Computed values

## amorphous Ga-Zn-O with Ga:Zn = 2:1, O atom (bonded to 2 Ga and 1 Zn; 2.63 Å from the defect) at an O vacancy (charge +2; the missing O was bonded to 2 Ga and 1 Zn; nearest metals Ga at 1.9 Å, Ga at 2.1 Å, Zn at 2.5 Å, Ga at 3.4 Å and Ga at 3.5 Å)
r²SCAN results
remark: not checked against measurements; a learned potential made the glass; without the cell's charged background, about 0.2 eV higher per unit of positive charge; with the core hole its sign may differ
O 1s BE shift (initial state only) vs. mean O BE of the defect-free film: 0.35 eV
change in the atom's initial-state O 1s binding energy on introducing the defect: 0.64 eV

## isolated Ti adatom on Al(111) under 3% biaxial tensile strain
RPBE results
remark: the same calculation in r2SCAN+rVV10 missed its lab check on metal adatoms
adsorption energy relative to the free atom (negative = bound): -3.066 eV